First-principles data

When Hf-site Sc (Sc<sub>Hf</sub>) in CaHf<sub>2</sub>Ir<sub>2</sub> (I4/mmm) (1 out of 10) is calculated with DFT-r2SCAN, the unit-cell parameter a is 4.429 angstrom, the c lattice constant is 11.17 angstrom, the mean dopant-site bond length (CN = 4) is 2.717 angstrom and the lattice volume change on a per-atom basis is -0.104 %.
We ran DFT-r2SCAN on Si-site In (In<sub>Si</sub>) in Sn<sub>2</sub>GeSi (P-6m2) (1 out of 8) and found that its unit-cell parameter a is 4.296 angstrom, its c lattice constant is 14.21 angstrom, its mean dopant-site bond length (CN = 4) is 2.701 angstrom and its lattice volume change on a per-atom basis is 1.556 %.
When In substituting for Al (site 1 of 5) in ScAl5N6 (P3m1) (1 in 20) is calculated with DFT-HSE06, the unit-cell parameter a is 3.182 angstrom, the c lattice constant is 15.31 angstrom, the mean dopant-site bond length (CN = 4) is 2.100 angstrom and the lattice volume change on a per-atom basis is 1.742 %.
We ran DFT-r2SCAN on Te substituting for Bi in Sr3Bi2 (R-3) (16.7% Te) and found that its unit-cell parameter a is 9.872 angstrom, its c lattice constant is 21.17 angstrom, its mean dopant-site bond length (CN = 8) is 3.553 angstrom and its lattice volume change on a per-atom basis is -1.887 %.
We ran DFT-r2SCAN on In-site Zn (Zn<sub>In</sub>) (site 1 of 3) in Au<sub>4</sub>In<sub>7</sub>Bi (P-43m) (1 out of 14) and found that its unit-cell parameter a is 6.612 angstrom, its mean dopant-site bond length (CN = 4) is 2.836 angstrom and its lattice volume change on a per-atom basis is -1.624 %.
We ran DFT-r2SCAN on V substituting for Te in PbGeTeO6 (P312) (1 in 6) and found that its unit-cell parameter a is 5.092 angstrom, its c lattice constant is 5.375 angstrom, its mean dopant-site bond length (CN = 6) is 1.880 angstrom and its lattice volume change on a per-atom basis is -2.294 %.
When CaAuCu<sub>4</sub> (F-43m) is calculated with DFT-r2SCAN, the unit-cell parameter a is 7.096 angstrom.
We ran DFT-PBEsol on Hg<sub>3</sub>Zn<sub>3</sub>S<sub>4</sub>Se<sub>2</sub> (Cm) and found that its unit-cell parameter a is 14.90 angstrom, its b-axis length is 3.999 angstrom and its c lattice constant is 9.668 angstrom.